DFT results

Na2MgMnSe4 in P21/m, No. 11 | r²SCAN | share of Se p in the states at the Fermi level: 80 %
CoPt3Se8 in P-3m1 | r²SCAN+rVV10 | share of Se p in the states at the Fermi level: 74 %
CoPt2Hf3Se12 in P-31m, No. 162 | r²SCAN+rVV10 | share of Se p in the states at the Fermi level: 75 %
Pt5Se4 in P21/c, No. 14 | r²SCAN | share of Se p in the states at the Fermi level: 40 %
Na3Ni4Se8 in R-3m, No. 166 | r²SCAN+rVV10 | share of Se p in the states at the Fermi level: 67 %